Cs3YRu4Si2P2 (P4/mmm) | r²SCAN+rVV10 | heat of formation: -0.72 eV per atom
cesium lithium magnesium germanide Cs13LiMgGe16 (P21/c, #14) | r2SCAN meta-GGA | density: 3.82 g/cm^3 | decomposition energy ΔE_d (compound minus competing phases): 2 meV atom⁻¹ | E_coh per atom: 2.72 eV per atom